Computed values

Ga2GeSiO7 (Cm)
functional: PBE
remark: doubtful: it includes the strain energy of another functional's geometry
formation energy from the elements: -1.88 eV/atom

ZrSnSe3S, 2D sheet
functional: PBEsol
formation energy from the elements: -0.81 eV/atom

CoNiCu intermetallic (Imm2)
functional: revPBE
remark: doubtful: it includes the strain energy of another functional's geometry
formation energy from the elements: 0.12 eV/atom

cobalt nickel silicide CoNiSi2 (Pmc21)
functional: LDA
remark: doubtful: it includes the strain energy of another functional's geometry
formation energy from the elements: -0.65 eV/atom

platinum nickel germanide PtNiGe2 (Pmn21)
functional: PBE
remark: doubtful: it includes the strain energy of another functional's geometry
formation energy from the elements: -0.37 eV/atom

scandium indium gallium nitride Sc10InGaN12 (C2/m)
functional: PBE
formation energy from the elements: -1.54 eV/atom

Zn3Si2GeP6 (P31m)
functional: PBEsol
formation energy from the elements: -0.16 eV/atom

Zr2GeSi3O12 (P2)
functional: PBEsol
formation energy from the elements: -2.79 eV/atom

iron cobalt nickel boride FeCoNi4B6 (Cm)
functional: PBE
formation energy from the elements: -0.29 eV/atom

cobalt tin chloride CoSnCl6 (R3)
functional: LDA
remark: doubtful: it includes the strain energy of another functional's geometry
formation energy from the elements: -0.99 eV/atom

HfTiGe2O8 (Pm)
functional: PBEsol
formation energy from the elements: -2.39 eV/atom

chalcopyrite MgSiN2
functional: MACE-MPA-0 (machine-learned potential)
formation energy from the elements: -1.20 eV/atom

Sr4Te3Se (Pm-3m)
functional: PBE
formation energy from the elements: -1.83 eV/atom

GaBN2 (R3m)
functional: PBEsol
formation energy from the elements: -0.60 eV/atom

scheelite ZrGeO4
functional: PBE
formation energy from the elements: -2.55 eV/atom

hafnium zirconium tungsten carbide Hf2Zr2WC5 (R-3m)
functional: PET-OMat-S (machine-learned potential)
formation energy from the elements: -0.76 eV/atom

La2Pt3AuSn3Si (P1)
functional: PET-OMat-S (machine-learned potential)
formation energy from the elements: -0.80 eV/atom

Cu2Ag2In3Sn intermetallic (Pmm2)
functional: r2SCAN
remark: doubtful: it includes the strain energy of another functional's geometry
formation energy from the elements: 0.06 eV/atom

yttrium scandium indium nitride Y2ScInN4 (Cm)
functional: PET-MAD-S 1.6 (machine-learned potential)
formation energy from the elements: -1.52 eV/atom

TiSnS2Se2 (P2/m), 2D sheet, 1-layer-thick film
functional: r2SCAN+rVV10
remark: doubtful: it includes the strain energy of another functional's geometry
formation energy from the elements: -0.84 eV/atom

SnGe4C (Cm)
functional: AM05
formation energy from the elements: 0.47 eV/atom

Sc3B2Al3N8 (Pm)
functional: LDA
remark: doubtful: it includes the strain energy of another functional's geometry
formation energy from the elements: -1.51 eV/atom

zinc cadmium manganese telluride Zn2CdMn3Te6 (P312)
functional: SevenNet-l3i5 (machine-learned potential)
remark: not the ground state
formation energy from the elements: -0.14 eV/atom

TiZnTe4 (P2/m)
functional: r2SCAN+SOC
remark: doubtful: it includes the strain energy of another functional's geometry
formation energy from the elements: -0.41 eV/atom